Task: estimate the PBEsol on r²SCAN geometries result for indium diffusion by exchange with a vacancy in tungsten carbide [P-6m2] (substitutional on the W site, paired with V_W) (remark: not checked against measurements).
Answer: binding energy of the solute–vacancy pair (positive values mean binding) 0.91 eV